DFT-PBEsol predicts that CsCl-type ZrCu has a C44 of 48.55 GPa, a Poisson's ratio (Voigt–Reuss–Hill average) of 0.396, a vL (polycrystal) of 4.689 km/s, a transverse elastic wave velocity in the polycrystal of 1.947 km/s and a Debye temperature from elastic wave velocities of 256.1 K. Experimentally, ZrCu (amorphous) has a Poisson's ratio of 0.36 (293 K), a transverse speed of sound of 1.98 km/s (ultrasonic velocity) and a Debye temperature of 231 K.